According to PBE0@PBE, a 2D sheet of MoO3 (isotropic in-plane strain of +0.75%) has an electron affinity of 5.97 eV.
According to PBEsol+D3(BJ)-ATM+SOC, a 2D sheet of In2SeS (remark: doubtful) has an electron affinity of 4.43 eV.
At the PBEsol level, a 2D sheet of CdCl2 shows an electron affinity of 3.90 eV.
According to PBE, a sheet of WMoS4 has an electron affinity of 5.72 eV.
According to PBE, a sheet of P2Se3 (-1% uniaxial strain in its plane, at right angles to a shortest lattice vector) has an electron affinity of 3.60 eV.
According to LDA, a 2D sheet of W2S3Se (remark: doubtful) has an electron affinity of 3.75 eV.
At the PBE level, a 2D sheet of InTeI (uniaxial strain of +3% parallel to the shortest primitive vector, no Poisson relaxation) shows an electron affinity of 4.37 eV.
At the HSE06@PBE level, a 2D sheet of WSeTe shows an electron affinity of 3.20 eV.